transition state for N diffusion into Si/Ti-terminated Ti5Si3(0001), weakest-bound N_ads of 5 per cell (10.4 atoms nm⁻²), between its minimum-energy sites on the surface and in the first 2.15 Å below, coadsorbates staying on the surface by rev-vdW-DF2 (remark: the highest saddle may be that of a move along the surface; rough, as the saddle is mainly a motion of other atoms) -> N local-mode frequency, lower of two normal to the migration path, host frozen 509 cm^-1, higher of the two N vibrational frequencies perpendicular to the path (host atoms fixed) 815 cm^-1
N absorbed interstitially just beneath the NiSi(010) surface with Ni/Si termination, axes b < a < c, weakest-bound atom of a 5.2 N atoms/nm² adlayer (3 per cell), rest left on the surface, most stable site 2.15–4.3 Å below the surface by rev-vdW-DF2 -> lowest of the three vibrational frequencies of N (host atoms fixed) 440 cm^-1, N vib. freq. (fixed host, 2nd highest of 3 modes) 523 cm^-1, wavenumber ν̃ of the highest of three localised nitrogen vibrations in a static lattice 713 cm^-1
transition state for diffusion of N into the Si/Ti-terminated C54-TiSi2(131) surface, axes a < b < c, the most weakly bound atom of an adsorbed layer of 5.4 N atoms/nm² (4 per cell), with the others left on the surface, between its most stable site on the surface and that up to 2.15 Å deep by rev-vdW-DF2 -> N local-mode frequency, lower of two normal to the migration path, host frozen 451 cm^-1, higher of the two N vibrational frequencies perpendicular to the path (host atoms fixed) 664 cm^-1
subsurface interstitial N under the ferromagnetic Co(0001) surface, nitrogen overlayer of 4.2 atoms/nm² (2 per cell), most loosely bound atom at its most stable interstitial site 2.15–4.3 Å deep, others left adsorbed by rev-vdW-DF2 -> lowest of the three vibrational frequencies of N (host atoms fixed) 559 cm^-1, N vib. freq. (fixed host, 2nd highest of 3 modes) 569 cm^-1, wavenumber ν̃ of the highest of three localised nitrogen vibrations in a static lattice 582 cm^-1
N adsorbed on Mo(111), adsorbate density 9.7 N nm⁻² (5/cell), lowest-energy position of the weakest-bound atom, remaining adsorbates on the surface by rev-vdW-DF2 (remark: the layer reconstructs the surface, and other reconstructions may be lower) -> lowest of the three vibrational frequencies of N (host atoms fixed) 234 cm^-1, N vib. freq. (fixed host, 2nd highest of 3 modes) 506 cm^-1, wavenumber ν̃ of the highest of three localised nitrogen vibrations in a static lattice 666 cm^-1